Calculated properties

r²SCAN predicts that ScInTeO6 [P312] has a mean Bader basin volume V_Bader of Sc of 8.9 Å³, a mean Bader basin volume V_Bader of In of 11.4 Å³, a mean Bader basin volume V_Bader of Te of 8.4 Å³ and a mean Bader basin volume V_Bader of O of 13.3 Å³.

r²SCAN gives Zr3FePd12 [P4/mmm] a mean Bader basin volume V_Bader of Zr of 12.4 Å³, a mean Bader basin volume V_Bader of Fe of 11.3 Å³ and a mean Bader basin volume V_Bader of Pd of 16.8 Å³.

r²SCAN predicts that PtAu2Zn [P4/mmm] has a mean Bader basin volume V_Bader of Pt of 18.0 Å³, a mean Bader basin volume V_Bader of Au of 17.4 Å³ and a mean Bader basin volume V_Bader of Zn of 10.8 Å³.

r²SCAN predicts that Fe2Rh3Ir5 [C2/m] has a mean Bader basin volume V_Bader of Fe of 9.8 Å³, a mean Bader basin volume V_Bader of Rh of 13.6 Å³ and a mean Bader basin volume V_Bader of Ir of 15.4 Å³.

r²SCAN gives Zr3NiIrAuAl3 [P-6] a mean Bader basin volume V_Bader of Zr of 13.9 Å³, a mean Bader basin volume V_Bader of Ni of 25.1 Å³, a mean Bader basin volume V_Bader of Ir of 29.2 Å³, a mean Bader basin volume V_Bader of Au of 29.0 Å³ and a mean Bader basin volume V_Bader of Al of 10.2 Å³.

r²SCAN gives Heusler LuPd2In a mean Bader basin volume V_Bader of Lu of 13.7 Å³, a mean Bader basin volume V_Bader of Pd of 20.9 Å³ and a mean Bader basin volume V_Bader of In of 18.5 Å³.

r²SCAN predicts that NiIrSi2 [Pmc21] has a mean Bader basin volume V_Bader of Ni of 12.2 Å³, a mean Bader basin volume V_Bader of Ir of 19.2 Å³ and a mean Bader basin volume V_Bader of Si of 10.6 Å³.

r²SCAN predicts that Li4SrCaSi2O8 [Pbcm] has a mean Bader basin volume V_Bader of Li of 2.9 Å³, a mean Bader basin volume V_Bader of Sr of 16.1 Å³, a mean Bader basin volume V_Bader of Ca of 11.9 Å³, a mean Bader basin volume V_Bader of Si of 2.8 Å³ and a mean Bader basin volume V_Bader of O of 15.9 Å³.

r²SCAN predicts that Dy6Ni2Sn [Immm] has a mean Bader basin volume V_Bader of Dy of 22.7 Å³, a mean Bader basin volume V_Bader of Ni of 24.5 Å³ and a mean Bader basin volume V_Bader of Sn of 41.3 Å³.

r²SCAN predicts that CaAu2In4 [Cmmm] has a mean Bader basin volume V_Bader of Ca of 15.7 Å³, a mean Bader basin volume V_Bader of Au of 29.8 Å³ and a mean Bader basin volume V_Bader of In of 23.5 Å³.

r²SCAN predicts that Al2CS [I-42d] has a mean Bader basin volume V_Bader of Al of 5.0 Å³, a mean Bader basin volume V_Bader of C of 23.4 Å³ and a mean Bader basin volume V_Bader of S of 27.4 Å³.

r²SCAN predicts that CuPtRhS4 [Imma] has a mean Bader basin volume V_Bader of Cu of 14.4 Å³, a mean Bader basin volume V_Bader of Pt of 15.6 Å³, a mean Bader basin volume V_Bader of Rh of 13.7 Å³ and a mean Bader basin volume V_Bader of S of 19.3 Å³.